Formula  Functional  Conduction band offset ΔE_c (positive if lower in GaAs) [eV]  Valence band offset ΔE_v (positive if lower in GaAs₀.₈₁₂₅P₀.₁₈₇₅) [eV]  Calculated bandgap of GaAs [eV]  Calculated bandgap of GaAs₀.₈₁₂₅P₀.₁₈₇₅ [eV]
GaAs/GaAs₀.₈₁₂₅P₀.₁₈₇₅ heterostructure on GaAs(001)  HSE06 + spin-orbit coupling  0.0983  0.0568  1.30  1.46